First-principles data

r²SCAN run on OsGe (P2_13) finished: density ρ = 14.81 g/cm³, E_hull (compound itself excluded from the hull) = 170 meV per atom, atomization energy per atom = 5.88 eV atom⁻¹
HSE run on NaCl-type HgPo finished: density ρ = 11.25 g/cm³, E_hull (compound itself excluded from the hull) = 155 meV per atom [observed: density = 11.1 g/cm³ (halite type)]
r²SCAN run on MgIrIn2 (Cmcm) finished: density ρ = 9.15 g/cm³, E_hull (compound itself excluded from the hull) = 17 meV per atom, atomization energy per atom = 3.72 eV atom⁻¹, total DOS at the Fermi energy = 0.34 per eV per atom
r²SCAN run on La2SbO (P4/nmm) finished: density ρ = 6.64 g/cm³, atomization energy per atom = 5.64 eV atom⁻¹, total DOS at the Fermi energy = 0.53 per eV per atom
r²SCAN run on Nb13In3 (Fm-3) finished: density ρ = 8.67 g/cm³, E_hull (compound itself excluded from the hull) = -9 meV per atom, atomization energy per atom = 5.75 eV atom⁻¹, total DOS at the Fermi energy = 1.05 per eV per atom
r2SCAN+rVV10 run on CsSnS3 (P-1) finished: density ρ = 3.83 g/cm³, E_hull (compound itself excluded from the hull) = -13 meV per atom, atomization energy per atom = 3.57 eV atom⁻¹ [observed: density = 3.78 g/cm³ (triclinic, single crystal, X-ray density)]
r²SCAN run on Hf2NbMn3 (Amm2) finished: density ρ = 10.08 g/cm³, E_hull (compound itself excluded from the hull) = 45 meV per atom, atomization energy per atom = 4.91 eV atom⁻¹, total DOS at the Fermi energy = 0.87 per eV per atom
r²SCAN run on TmLu2Fe9 (R-3m) finished: density ρ = 9.37 g/cm³, E_hull (compound itself excluded from the hull) = 18 meV per atom, total DOS at the Fermi energy = 0.52 per eV per atom
r²SCAN run on Cu3Zn2Al (Cmmm) finished: density ρ = 7.68 g/cm³, E_hull (compound itself excluded from the hull) = 10 meV per atom, atomization energy per atom = 3.20 eV atom⁻¹, total DOS at the Fermi energy = 0.19 per eV per atom
r2SCAN+rVV10 run on CaB2O4 (Pbcn) finished: density ρ = 2.76 g/cm³, E_hull (compound itself excluded from the hull) = 26 meV per atom, atomization energy per atom = 6.69 eV atom⁻¹ [observed: density = 2.702 g/cm³ (I)]
GGA-PBEsol run on Sc2ZnN (P63/mmc) finished: density ρ = 4.56 g/cm³, E_hull (compound itself excluded from the hull) = 139 meV per atom, total DOS at the Fermi energy = 0.97 per eV per atom
r2SCAN+rVV10 run on ramsdellite TiO2 finished: density ρ = 3.98 g/cm³, E_hull (compound itself excluded from the hull) = 63 meV per atom, atomization energy per atom = 6.86 eV atom⁻¹ [observed: density = 3.87 g/cm³ (TiO2-R (ramsdellite)); TiO2 (phase not stated): cohesive energy = 456 kcal/mol, or 6.59 eV per atom (total bonding energy per mole of formula units)]